Computed values

formula	symmetry	case	functional	result
tungsten(IV) selenide	-	ultrathin sheet, +1% in-plane biaxial strain	GFN1-xTB (tight binding)	theoretical smallest direct gap 1.887 eV
ZrSi3O8	P3m1	-	PBE	volume 20.2 Å³/atom
AlMn2Sb	No. 4	uniaxial strain ε = -1% along [001]	PBE	lattice constant a 4.956 Å; lattice constant b 5.000 Å; lattice constant c 4.894 Å; density 7.083 g/cm³; mean distance to the nearest neighbour 2.529 Å; shortest distance from Al to its first shell of neighbours 2.507 Å
Hf2CN	R-3m	-0.5% biaxial strain in the (0001) plane	MACE-MPA-0 (machine-learned potential)	energy relative to the unstrained cell 1.138 meV/atom; mean in-plane stress, positive in tension -3.066 GPa
WMo3N4	P-6m2	-	PBE	density of states within about 0.2 eV of the Fermi level 0.369 states/eV per atom
Ta8C5	No. 166	-	PBEsol	density of states within about 0.4 eV of the Fermi level 0.429 states/eV per atom
InGa2P3	No. 156	(0001) in-plane biaxial strain of -2.25%	GFN1-xTB (tight binding)	energy relative to the unstrained cell 11.07 meV/atom; mean in-plane stress, positive in tension -3.486 GPa
Cu2AgNi	No. 25	-	PBEsol	density 9.758 g/cm³; mean distance to the nearest neighbour 2.529 Å; lattice constant a 2.635 Å; lattice constant b 4.211 Å; lattice constant c 4.503 Å; mean distance from the Ni site to its 12 nearest neighbours 2.591 Å